Computed values

α-cristobalite SiO₂(101) with OSiMe3 and OH coverages of 2.4 and 2.4 nm⁻², C atom (in C5H2F6O2; bonded to 3 F and C; one of 2 alike) of reacted hexafluoroacetylacetone (enol) (turned into C6H5F6O2 (with CH3 from the slab, on Si)), surface coverage 0.61 nm⁻² by PBEsol ΔSCF on r2SCAN+rVV10 geometries (remark: its lab check passed, but had no case like this; one of several forms of this termination; other products may be lower) => core-level C 1s binding energy (from the vacuum level of the adsorbate-free surface, calibrated to one measured line) 297.00 eV